First-principles data

rhombohedral SiSbSe₃ [R3̄] was studied in rVV10, where its cell parameter a equals 6.831 Å, its c equals 20.19 Å, its mass density equals 4.723 g/cm^3 and its mean nearest-neighbour distance equals 2.452 Å. monoclinic In₅GaAs₂Sb₄ [Cm] was studied in PET-MAD-S 1.6 (machine-learned potential), where its arithmetic mean of the Voigt and Reuss shear moduli equals 22.99 GPa, its aggregate Young's modulus Y (VRH) equals 59.37 GPa, its isotropic Poisson ratio (VRH) equals 0.291, its HV (empirical estimate) equals 3.471 GPa, its polycrystalline P-wave velocity equals 3.731 km s⁻¹ and its speed of sound (shear waves, polycrystal) equals 2.024 km s⁻¹. trigonal ScCuSSe [P3m1] was studied in rSCAN, where its directionally averaged hole effective mass (harmonic mean) equals 0.490 m₀. Within PBEsol, orthorhombic Ti₃WRu₄ [Pmmm] is found to have a bulk modulus of 255 GPa.